First-principles data

Task: estimate the HSE result for Zn2TeSe [I-42d, No. 122].
Answer: calculated E_gap 2.13 eV
As measured, ZnSe0.5Te0.5 (alloy, F-43m) has a band gap of 2.3 eV.

Task: estimate the r²SCAN+rVV10 result for Ga4GeBi2Se [I-42m, No. 121].
Answer: calculated E_gap 0.00 eV

Task: estimate the HSE result for AlGaAg2Te4 [I-4, No. 82].
Answer: calculated E_gap 1.64 eV

Q: What does HSE give for ZnBeO2 [I-42d]?
A: The calculated E_gap is 4.62 eV.

Task: estimate the HSE result for Ga4InAs5 [Imm2, No. 44].
Answer: calculated E_gap 1.08 eV
In experiments on Ga0.8In0.2As (alloy, F-43m), the band gap is 1.13 eV (film, 300 K, direct; epitaxial single crystal on (100) GaAs, n = 1e17-1e18 cm-3, electroreflectance).

Q: What does r²SCANh give for lithium zinc orthogermanate [Pmn21, No. 31]?
A: The calculated E_gap is 4.79 eV.

Task: estimate the HSE result for CaPdF4 [I4/mcm].
Answer: calculated E_gap 3.44 eV

Q: What does rev-vdW-DF2 give for HgC4F6 [P-1, No. 2]?
A: The calculated E_gap is 3.54 eV.

Q: What does r²SCAN0 give for Na5AlO4 [Pbca]?
A: The calculated E_gap is 5.39 eV.

Task: estimate the HSE result for Sc2YN3 [P-3m1, No. 164].
Answer: calculated E_gap 0.91 eV

Q: What does DD-r²SCANH with spin-orbit coupling give for Au2O7Se2 [Pba2, No. 32]?
A: The calculated E_gap is 3.53 eV.

Task: estimate the HSE result for PtK2C2 [P-3m1, No. 164].
Answer: calculated E_gap 1.62 eV

Q: What does HSE give for BiSc2P [P63/mmc, No. 194]?
A: The calculated E_gap is 0.00 eV.

Task: estimate the G0W0 with spin-orbit coupling result for CdHgTeSe [I212121, No. 24].
Answer: calculated E_gap 0.38 eV

Q: What does r²SCAN give for dicobalt nitride [Pnnm, No. 58]?
A: The calculated E_gap is 0.00 eV.

Q: What does HSE give for K2Mg3S4 [P2/c]?
A: The calculated E_gap is 4.15 eV.